Simulation summary

Compound	Space group	Theory	Result
ZrTaFeAl3	R3m	DFT (r2SCAN)	density 7.109 g/cm³; mean distance to the nearest neighbour 2.684 Å; lattice constant a 5.172 Å; lattice constant c 12.37 Å; mean distance from the Ta site to its 16 nearest neighbours 3.042 Å
TaNiCo	P63/mmc	DFT (PBEsol)	density 13.15 g/cm³; mean distance to the nearest neighbour 2.439 Å; lattice constant a 4.199 Å; lattice constant c 4.937 Å; mean distance from the Ni site to its 14 nearest neighbours 2.684 Å
Ag2 Sn1 Te3	Imm2	DFT (r2SCAN)	density 5.908 g/cm³; mean distance to the nearest neighbour 2.767 Å; lattice constant a 4.588 Å; lattice constant b 13.60 Å; lattice constant c 6.462 Å; mean distance from the Sn site to its 4 nearest neighbours 2.821 Å
ZrNbW2N2	Amm2	DFT (r2SCAN)	density 11.86 g/cm³; mean distance to the nearest neighbour 2.073 Å; lattice constant a 3.037 Å; lattice constant b 6.986 Å; lattice constant c 7.654 Å; mean distance from the Nb site to its 3 nearest neighbours 2.171 Å